Au<sub>2</sub>Pt<sub>2</sub>La<sub>5</sub> (No. 64) was studied in DFT (r2SCAN), where its ρ × λ (worst axis) equals 32.4 ×10⁻¹⁶ Ω m². Within DFT (r2SCAN), Zr5Sn (P-62m) is found to have a ρ × λ (worst axis) of 25.9 ×10⁻¹⁶ Ω m². CuLaSiN (No. 129) was studied in DFT (r2SCAN), where its ρ × λ (worst axis) equals 45.1 ×10⁻¹⁶ Ω m². Within DFT (r2SCAN), W<sub>5</sub>Ta<sub>4</sub>Ti (No. 123) is found to have a ρ × λ (worst axis) of 9.15 ×10⁻¹⁶ Ω m².